Compound; Symmetry; System; Theory; Remark; Result
orthorhombic In2Se2SrTe2; Cccm; Sn-on-In substitution (SnIn); the study of a defect in HSE06 (with r²SCAN+rVV10's lattice and size correction); -; "depth of the defect donor level from the conduction band edge (HSE06 hybrid functional) 0.68 eV; defect acceptor charge transition level (CTL) relative to EV from the HSE06 hybrid functional 1.54 eV; deepest defect energy level above the VBM or below the CBM, whichever is closer (DFT-HSE06) 0.68 eV"
monoclinic ErNa3O8V2; P2_1/c; Cd-on-Na substitution (Cd_Na); the study of a defect in HSE06 (with r²SCAN's lattice and size correction); 4f levels left out; "depth of the defect donor level from the conduction band edge (HSE06 hybrid functional) 1.28 eV; deepest defect energy level above the VBM or below the CBM, whichever is closer (DFT-HSE06) 1.28 eV"
Ba4ZrO6; R-3c; Br on O's site; the study of a defect in HSE06 (with r²SCAN's lattice and size correction); -; "depth of the defect donor level from the conduction band edge (HSE06 hybrid functional) 0.41 eV; deepest defect energy level above the VBM or below the CBM, whichever is closer (DFT-HSE06) 0.41 eV"
Ba2Y2O5; C2/m; Sn on Y's site; the study of a defect in HSE06 (with r²SCAN's lattice and size correction); -; "depth of the defect donor level from the conduction band edge (HSE06 hybrid functional) 1.18 eV; defect acceptor charge transition level (CTL) relative to EV from the HSE06 hybrid functional 3.18 eV; deepest defect energy level above the VBM or below the CBM, whichever is closer (DFT-HSE06) 1.18 eV"
monoclinic B2C18F12O4; P2_1/c; H interstitial (H_i); the study of a defect in HSE06 (with r²SCAN+rVV10's lattice and size correction); -; "depth of the defect donor level from the conduction band edge (HSE06 hybrid functional) 1.02 eV; deepest defect energy level above the VBM or below the CBM, whichever is closer (DFT-HSE06) 0.87 eV; HSE06 defect formation energy of interstitial hydrogen in the +1 charge state (Fermi level at the VBM, H2 gas reservoir) 0.62 eV"
tetragonal LaO4V; -; Mn-on-vanadium substitution (Mn_V); the study of a defect in HSE06 (with r²SCAN's lattice and size correction); -; "depth of the defect donor level from the conduction band edge (HSE06 hybrid functional) 3.41 eV; defect acceptor charge transition level (CTL) relative to EV from the HSE06 hybrid functional 2.93 eV; deepest defect energy level above the VBM or below the CBM, whichever is closer (DFT-HSE06) 1.75 eV"
Ag2ZnIn2S5; Cm; Bi on S's site; the study of a defect in HSE06 (with r²SCAN's lattice and size correction); -; "depth of the defect donor level from the conduction band edge (HSE06 hybrid functional) 0.88 eV; defect acceptor charge transition level (CTL) relative to EV from the HSE06 hybrid functional 1.26 eV; deepest defect energy level above the VBM or below the CBM, whichever is closer (DFT-HSE06) 0.41 eV"
tetragonal BaO6SrTi2; I4mm; Ca-on-Ti substitution (CaTi); the study of a defect in HSE06 (with r²SCAN's lattice and size correction); -; "depth of the defect donor level from the conduction band edge (HSE06 hybrid functional) 3.04 eV; defect acceptor charge transition level (CTL) relative to EV from the HSE06 hybrid functional 0.34 eV; deepest defect energy level above the VBM or below the CBM, whichever is closer (DFT-HSE06) 0.38 eV"
PdSeO3; C2/m; interstitial Na; the study of a defect in HSE06 (in r²SCAN+rVV10's lattice); -; "depth of the defect donor level from the conduction band edge (HSE06 hybrid functional) 0.54 eV; deepest defect energy level above the VBM or below the CBM, whichever is closer (DFT-HSE06) 0.54 eV"
CsNa2AuS2; Pnnm; Ho on Na's site; the study of a defect in HSE06 (with r²SCAN+rVV10's lattice and size correction); -; "depth of the defect donor level from the conduction band edge (HSE06 hybrid functional) 1.10 eV; deepest defect energy level above the VBM or below the CBM, whichever is closer (DFT-HSE06) 1.10 eV"
orthorhombic Sc2Te3; Fddd; Ni interstitial (Ni_i); the study of a defect in HSE06 (with r²SCAN+rVV10's lattice and size correction); -; "depth of the defect donor level from the conduction band edge (HSE06 hybrid functional) 0.32 eV; deepest defect energy level above the VBM or below the CBM, whichever is closer (DFT-HSE06) 0.29 eV"
tetragonal Ag2BInSe4; I-4; Mg interstitial (Mg_i); the study of a defect in HSE06 (with r²SCAN's lattice and size correction); -; "depth of the defect donor level from the conduction band edge (HSE06 hybrid functional) 0.51 eV; deepest defect energy level above the VBM or below the CBM, whichever is closer (DFT-HSE06) 0.51 eV"
layered perovskite Ca3O7Ti2; -; vanadium-on-Ti substitution; the study of a defect in HSE06 (in r²SCAN's lattice); -; "depth of the defect donor level from the conduction band edge (HSE06 hybrid functional) 1.94 eV; defect acceptor charge transition level (CTL) relative to EV from the HSE06 hybrid functional 3.03 eV; deepest defect energy level above the VBM or below the CBM, whichever is closer (DFT-HSE06) 1.94 eV"
tetragonal Cd2OTe; I-42d; In-on-Cd substitution (InCd); a hydrogen-like model (on r²SCAN's band mass); a hydrogen-like estimate; "depth of the defect donor level from the conduction band edge (HSE06 hybrid functional) 0.00 eV; deepest defect energy level above the VBM or below the CBM, whichever is closer (DFT-HSE06) 0.00 eV"
AgBS2; I-42d; As on S's site; the study of a defect in HSE06 (with r²SCAN's lattice and size correction); -; "depth of the defect donor level from the conduction band edge (HSE06 hybrid functional) 2.76 eV; defect acceptor charge transition level (CTL) relative to EV from the HSE06 hybrid functional 1.34 eV; deepest defect energy level above the VBM or below the CBM, whichever is closer (DFT-HSE06) 1.34 eV"
orthorhombic Ag3AsS4; Pmn2_1; Zn interstitial (Zn_i); the study of a defect in HSE06 (with r²SCAN's lattice and size correction); -; "depth of the defect donor level from the conduction band edge (HSE06 hybrid functional) 0.75 eV; deepest defect energy level above the VBM or below the CBM, whichever is closer (DFT-HSE06) 0.75 eV"